LAK on r²SCAN geometries gives an O atom (bonded to 2 In, 1 Ga and 1 Zn; 2.73 Å from the defect) at an O vacancy holding two H (charge 0; as two H on metals; the missing O was bonded to 2 In and 1 Ga; nearest metals Ga at 1.9 Å, In at 2.0 Å, In at 2.5 Å, Zn at 3.1 Å and Ga at 3.4 Å) in amorphous InGaZnO4 generated with a cooling rate of 3 K/ps (remark: such values missed their lab check; a learned potential made the glass) a ¹⁷O C_Q of 2.78 MHz.